V_Si near the SiO2/Si(111) interface (depth 0.7 Å in Si (interface 2), 1 O + 3 Si coordination) was studied in r2SCAN meta-GGA (remark: one site in one model; one charge is only metastable; a lower electronic state wasn't relaxed; a nearby site is lower; a lower state of another sort isn't counted; the defect moves or rebonds away from this site; the same calculation in HSE06 missed its lab check), where its transition level above valence band of Si (+2/+1) equals -0.18 eV.